Calculated properties

[rev-vdW-DF2] hydroxylated α-Al2O3(1-102), with 4.1 terminal OH and 4.1 bridging OH per nm², ordered monolayer of the aminosilane C8H21NSi (O-H* + R-SiMe2(NMe2) → O-SiMe2R* + HNMe2, R = butyl), 2.05 molecules per nm², 1 per cell (remark: this kind of calculation missed its lab check; such changes were mostly too negative): work function change upon coating (vacuum level shift, no band bending) = 0.20 eV
[r2SCAN+rVV10 on rev-vdW-DF2 geometries] pristine (111) facet of Al, ordered monolayer of the phosphonic acid C8H19O3P (R-PO(OH)2 → RPO3H* + ½ H2, R = octyl), 4.15 molecules per nm², 2 per cell (remark: this kind of calculation missed its lab check; such changes were mostly too negative; a thicker slab binds a little more weakly): coating-induced work function change = -1.90 eV
[optB88-vdW on rev-vdW-DF2 geometries] H-terminated Si(110) (one H per surface Si atom), ordered monolayer of the alkyne C6H10 (Si-H* + R-C≡CH → Si-CH=CHR*, R = butyl), 3.19 molecules per nm², 2 per cell (remark: this kind of calculation missed its lab check; such changes were mostly too negative): work function change upon coating (vacuum level shift, no band bending) = -0.75 eV
[r2SCAN+rVV10 on rev-vdW-DF2 geometries] pristine (100) facet of Cu, ordered monolayer of the alcohol C18H38O (R-OH → RO* + ½ H2, R = octadecyl), 4.51 molecules per nm², 2 per cell (remark: this kind of calculation missed its lab check; such changes were mostly too negative): coating-induced work function change = -1.52 eV
[rev-vdW-DF2] pristine (110) facet of Ta, ordered monolayer of the phosphonic acid C11H26NO3P (R-PO(OH)2 → RPO3H* + ½ H2, R = 11-aminoundecyl), 5.21 molecules per nm², 2 per cell (remark: this kind of calculation missed its lab check; such changes were mostly too negative): coating-induced work function change = -3.08 eV
[BEEF-vdW on rev-vdW-DF2 geometries] bare Ti(0001), ordered monolayer of the carboxylic acid C5H10O2 (R-COOH → RCOO* + ½ H2, R = butyl), 5.39 molecules per nm², 2 per cell (remark: this kind of calculation missed its lab check; r2SCAN+rVV10's magnetism here may be an artefact; such changes were mostly too negative; a carboxylate has bent over, and binds through its carbon too; without spin, though the layer may be magnetic): coating-induced work function change = -1.26 eV
[rev-vdW-DF2] bare rutile SnO2(110), ordered monolayer of the thiol C11H24S (R-SH → RS* + H*, R = undecyl, H* on a surface anion), 4.66 molecules per nm², 2 per cell (remark: this kind of calculation missed its lab check; sensitive to the slab's thickness; such changes were mostly too negative; may be far off, as the layer closes the slab's gap): work function change upon coating (vacuum level shift, no band bending) = -2.57 eV
[optB88-vdW on rev-vdW-DF2 geometries] pristine (111) facet of Ir, ordered monolayer of the phosphonic acid C2H7O3P (R-PO(OH)2 → RPO3H* + ½ H2, R = ethyl), 5.24 molecules per nm², 1 per cell (remark: this kind of calculation missed its lab check; such changes were mostly too negative; noisy by about 0.05 eV): coating-induced work function change = -2.76 eV